(Y, V):ZrO₂, antipolar orthorhombic Pbca, Y/(all cations) = 3.12%, V/(all cations) = 3.12% (fully relaxed Zr₃₀YVO₆₄ supercell, one special quasi-random structure) was studied in r²SCAN+rVV10, where its effective coordination number of Y equals 6.9, its mean bond length around Y equals 2.267 Å, its effective coordination number of Zr equals 6.8, its mean bond length around Zr equals 2.148 Å, its effective coordination number of V equals 4.7 and its mean bond length around V equals 1.891 Å.